[PET-OMat-S (machine-learned potential)] Bi3N5 (Imm2): G_VRH = 27.33 GPa, isotropic Young's modulus in the Voigt–Reuss–Hill (VRH) scheme = 74.67 GPa, polycrystalline Poisson's ratio ν (Hill average) = 0.366, longitudinal acoustic velocity (polycrystalline average) = 3.727 km/s, transverse sound velocity vt of the polycrystalline aggregate = 1.714 km/s, θD^el = 230.4 K
[PET-OMAD-S (machine-learned potential)] NbSiC2 (Pm): G_VRH = 82.63 GPa, isotropic Young's modulus in the Voigt–Reuss–Hill (VRH) scheme = 214.7 GPa, polycrystalline Poisson's ratio ν (Hill average) = 0.299, longitudinal acoustic velocity (polycrystalline average) = 7.545 km/s, transverse sound velocity vt of the polycrystalline aggregate = 4.039 km/s, θD^el = 588.5 K
[PET-MAD-S 1.6 (machine-learned potential)] WZ AlAs, constrained to the GaAs lattice: G_VRH = 39.98 GPa, isotropic Young's modulus in the Voigt–Reuss–Hill (VRH) scheme = 100.9 GPa, elastic stiffness c11 = 130.7 GPa, elastic stiffness c12 = 48.15 GPa, elastic stiffness c13 = 31.89 GPa, elastic stiffness c33 = 149.5 GPa; vs expt.: unstrained AlAs (F-43m): shear modulus 42.4 GPa, Young's modulus 116 GPa
[PET-OMat-S (machine-learned potential)] SrMnCO2 (Pmmm): G_VRH = 55.17 GPa, isotropic Young's modulus in the Voigt–Reuss–Hill (VRH) scheme = 142.7 GPa, polycrystalline Poisson's ratio ν (Hill average) = 0.293, longitudinal acoustic velocity (polycrystalline average) = 6.189 km/s, transverse sound velocity vt of the polycrystalline aggregate = 3.346 km/s, θD^el = 478.1 K